Crystal & System & experiment & Theory & Lowest photon energy hν with α ≥ 10 μm⁻¹ [eV] & Reflectance at 589 nm [%] & Refractive index n (λ = 589 nm) & Optical constant k at λ = 589 nm & Refractive index n (λ = 193 nm) & Optical constant k at λ = 193 nm \\
\hline
O3-NaScO$_2$ & +4.5% [0001]/[1-100] shear strain & - & HSE06 hybrid DFT & 6.580 & 8.352 & 1.813 & 0.000 & 2.490 & 0.016 \\
low quartz (SiO$_2$) & +2.4% [11-20]/[0001] shear strain & unstrained SiO2 (quartz, P3121): refractive index 1.547 (at 589 nm, mean over directions) & HSE06 hybrid DFT & 9.633 & 3.709 & 1.477 & 0.000 & 1.562 & 0.000 \\